Simulation summary

At the PBEsol level, CsO₄I (I4₁/amd) shows a m_e* of 0.65 m₀.

At the r2SCAN+D3(BJ)-ATM level, Y₂SiGeO₇ (P2₁/m) shows a m_e* of 0.53 m₀.

According to r²SCAN, ordered Sr₀.₅Ca₀.₅O (R3̄m) has a m_e* of 0.54 m₀.

At the r2SCAN-L level, Cs₂ScInI₄Br₂ (P1̄) (remark: doubtful) shows a m_e* of 3.29 m₀.

At the PBEsol level, Na2Au2Ba2Te3Se (P1) shows a m_e* of 0.46 m₀.

At the r²SCAN level, VIrSn (F4̄3m) shows a m_e* of 0.44 m₀.

At the r2SCAN+D4 level, Rb3CdH5 (I4/mcm) shows a m_e* of 0.56 m₀.

According to HISS, Pb3Hg2SSe4 (R3m) has a m_e* of 0.16 m₀.